Simulation summary

* ZrN (No. 225), randomly placed Al atoms on Zr sites, c = 5.8/100 per lattice site, or 12% relative to Zr sites only: r²SCAN on PBEsol geometries approximate percentage of the projected density of states at EF on Zr atoms 82 %, approximate percentage of the projected density of states at EF on N atoms 18 %, approximate percentage of the projected density of states at EF on Al atoms 0.0 %
* Cu (No. 225), randomly placed interstitial O atoms, N_defects/N_sites = 5.8/100: r²SCAN on PBEsol geometries approximate percentage of the projected density of states at EF on Cu atoms 95 %, approximate percentage of the projected density of states at EF on O atoms 5 %
* Ta (Im-3m), randomly placed P atoms on Ta sites, 12.0 per 100 lattice sites: r²SCAN on PBEsol geometries (remark: the lattice partly rebuilt itself on relaxing) approximate percentage of the projected density of states at EF on Ta atoms 99 %, approximate percentage of the projected density of states at EF on P atoms 1 %
* CoSi2 (Fm-3m), randomly placed Co vacancies, 2.9 per 100 lattice sites, or 9% of the Co sites: r²SCAN on PBEsol geometries approximate percentage of the projected density of states at EF on Co atoms 75 %, approximate percentage of the projected density of states at EF on Si atoms 25 %
* WSi2 (I4/mmm), randomly placed interstitial O atoms, 12.2 per 100 lattice sites: r²SCAN on PBEsol geometries approximate percentage of the projected density of states at EF on W atoms 78 %, approximate percentage of the projected density of states at EF on Si atoms 18 %, approximate percentage of the projected density of states at EF on O atoms 4 %
* Mo (Im-3m), randomly placed interstitial B atoms, 3.0 per 100 lattice sites: r²SCAN on PBEsol geometries approximate percentage of the projected density of states at EF on Mo atoms 100 %, approximate percentage of the projected density of states at EF on B atoms 0.0 %
* CuAl2 (No. 140), randomly placed Al vacancies, c = 6.2/100 per lattice site, or 9% relative to Al sites only: r²SCAN on PBEsol geometries approximate percentage of the projected density of states at EF on Cu atoms 58 %, approximate percentage of the projected density of states at EF on Al atoms 42 %
* amorphous Pt2Al3 (a-Pt2Al3), prepared by the melt-quenching technique: r²SCAN on PBEsol geometries (remark: a learned potential made the glass) approximate fractional Pt character of the projected DOS at εF 78 %, approximate fractional Al character of the projected DOS at εF 22 %
* Ni2Al3 (No. 164), randomly placed Ni atoms on Al sites, c = 6.0/100 per lattice site, or 10% relative to Al sites only: r²SCAN on PBEsol geometries approximate percentage of the projected density of states at EF on Al atoms 10 %, approximate percentage of the projected density of states at EF on Ni atoms 90 %
* Al2Lu (No. 227), antisite disorder, degree of long-range order η = 0.76, 1 for perfect order, 0 for a random alloy: r²SCAN on PBEsol geometries approximate percentage of the projected density of states at EF on Lu atoms 81 %, approximate percentage of the projected density of states at EF on Al atoms 19 %
* W2N (No. 141), randomly placed Si atoms on W sites, c = 12.0/100 per lattice site, or 18% relative to W sites only: r²SCAN on PBEsol geometries (remark: many defects may have changed form on relaxing; not fully relaxed) approximate percentage of the projected density of states at EF on W atoms 90 %, approximate percentage of the projected density of states at EF on N atoms 7 %, approximate percentage of the projected density of states at EF on Si atoms 3 %
* NiAl (Pm-3m), randomly placed interstitial C atoms, 6.1 per 100 lattice sites, begun on the site that a learned potential chose: r²SCAN on PBEsol geometries (remark: the interstitials may not be on their most stable site; many interstitials left their starting site) approximate percentage of the projected density of states at EF on Ni atoms 88 %, approximate percentage of the projected density of states at EF on Al atoms 8 %, approximate percentage of the projected density of states at EF on C atoms 4 %
* HfN (Fm-3m), randomly placed B atoms on N sites, 2.9 per 100 lattice sites, or 6% of the N sites: r²SCAN on PBEsol geometries approximate percentage of the projected density of states at EF on Hf atoms 83 %, approximate percentage of the projected density of states at EF on N atoms 16 %, approximate percentage of the projected density of states at EF on B atoms 1 %
* NiSi (No. 62), randomly placed Ni vacancies, c = 6.2/100 per lattice site, or 12% relative to Ni sites only: r²SCAN on PBEsol geometries (remark: a cell changed shape, which a film might not allow) approximate percentage of the projected density of states at EF on Ni atoms 77 %, approximate percentage of the projected density of states at EF on Si atoms 23 %
* amorphous Al2Y (a-Al2Y), prepared by the melt-quenching technique: r²SCAN on PBEsol geometries (remark: a learned potential made the glass) approximate fractional Al character of the projected DOS at εF 21 %, approximate fractional Y character of the projected DOS at εF 79 %
* TiSi2 (Fddd), randomly placed C atoms on Si sites, 6.2 per 100 lattice sites, or 9% of the Si sites: r²SCAN on PBEsol geometries approximate percentage of the projected density of states at EF on Ti atoms 81 %, approximate percentage of the projected density of states at EF on Si atoms 17 %, approximate percentage of the projected density of states at EF on C atoms 2 %
* amorphous IrAl (a-IrAl), prepared by the melt-quenching technique: r²SCAN on PBEsol geometries (remark: a learned potential made the glass) approximate fractional Ir character of the projected DOS at εF 94 %, approximate fractional Al character of the projected DOS at εF 6 %
* Ru2Al3 (No. 139), randomly placed Ru atoms on Al sites, c = 12.0/100 per lattice site, or 20% relative to Al sites only: r²SCAN on PBEsol geometries (remark: run without spin, though such a defect may be magnetic; a cell changed shape, which a film might not allow) approximate percentage of the projected density of states at EF on Al atoms 1 %, approximate percentage of the projected density of states at EF on Ru atoms 99 %
* Al8Mo3 (No. 12), randomly placed Mo vacancies, c = 6.1/100 per lattice site, or 22% relative to Mo sites only: r²SCAN on PBEsol geometries approximate percentage of the projected density of states at EF on Al atoms 21 %, approximate percentage of the projected density of states at EF on Mo atoms 79 %
* RhSi (Pnma), randomly placed Si atoms on Rh sites, 3.0 per 100 lattice sites, or 6% of the Rh sites: r²SCAN on PBEsol geometries (remark: a cell changed shape, which a film might not allow) approximate percentage of the projected density of states at EF on Si atoms 15 %, approximate percentage of the projected density of states at EF on Rh atoms 85 %
* CoAl (No. 221), randomly placed Co vacancies, c = 6.1/100 per lattice site, or 12% relative to Co sites only: r²SCAN on PBEsol geometries approximate percentage of the projected density of states at EF on Co atoms 96 %, approximate percentage of the projected density of states at EF on Al atoms 4 %
* IrSi (No. 62), randomly placed interstitial O atoms, N_defects/N_sites = 3.0/100: r²SCAN on PBEsol geometries approximate percentage of the projected density of states at EF on Si atoms 10 %, approximate percentage of the projected density of states at EF on Ir atoms 87 %, approximate percentage of the projected density of states at EF on O atoms 3 %
* Al3Sc (Pm-3m), randomly placed Al vacancies, 5.8 per 100 lattice sites, or 8% of the Al sites: r²SCAN on PBEsol geometries approximate percentage of the projected density of states at EF on Sc atoms 72 %, approximate percentage of the projected density of states at EF on Al atoms 28 %
* amorphous Co35Al65 (a-Co35Al65), prepared by the melt-quenching technique: r²SCAN on PBEsol geometries (remark: a learned potential made the glass) approximate fractional Co character of the projected DOS at εF 91 %, approximate fractional Al character of the projected DOS at εF 9 %
* LuSi (No. 63), randomly placed Si vacancies, c = 6.2/100 per lattice site, or 12% relative to Si sites only: r²SCAN on PBEsol geometries approximate percentage of the projected density of states at EF on Lu atoms 88 %, approximate percentage of the projected density of states at EF on Si atoms 12 %
* TiN (No. 225), randomly placed Al atoms on Ti sites, c = 5.8/100 per lattice site, or 12% relative to Ti sites only: r²SCAN on PBEsol geometries approximate percentage of the projected density of states at EF on Ti atoms 89 %, approximate percentage of the projected density of states at EF on N atoms 11 %, approximate percentage of the projected density of states at EF on Al atoms 0.0 %
* NiSi2 (No. 225), randomly placed Ni atoms on Si sites, c = 12.1/100 per lattice site, or 18% relative to Si sites only: r²SCAN on PBEsol geometries approximate percentage of the projected density of states at EF on Ni atoms 83 %, approximate percentage of the projected density of states at EF on Si atoms 17 %
* Ti (No. 194), randomly placed interstitial H atoms, N_defects/N_sites = 6.2/100: r²SCAN on PBEsol geometries approximate percentage of the projected density of states at EF on Ti atoms 100 %, approximate percentage of the projected density of states at EF on H atoms 0.0 %
* Ir (No. 225), randomly placed interstitial N atoms, N_defects/N_sites = 12.0/100: r²SCAN on PBEsol geometries approximate percentage of the projected density of states at EF on Ir atoms 99 %, approximate percentage of the projected density of states at EF on N atoms 1 %
* ScAl (No. 221), randomly placed Sc atoms on Al sites, c = 6.1/100 per lattice site, or 12% relative to Al sites only: r²SCAN on PBEsol geometries (remark: run without spin, though such a defect may be magnetic) approximate percentage of the projected density of states at EF on Sc atoms 97 %, approximate percentage of the projected density of states at EF on Al atoms 3 %
* Al3Zr (Pm-3m), randomly placed Al vacancies, 5.8 per 100 lattice sites, or 8% of the Al sites: r²SCAN on PBEsol geometries approximate percentage of the projected density of states at EF on Zr atoms 75 %, approximate percentage of the projected density of states at EF on Al atoms 25 %
* amorphous W65C35 (a-W65C35), prepared by the melt-quenching technique: r²SCAN on PBEsol geometries (remark: some light atoms bonded to each other; a learned potential made the glass) approximate fractional W character of the projected DOS at εF 94 %, approximate fractional C character of the projected DOS at εF 6 %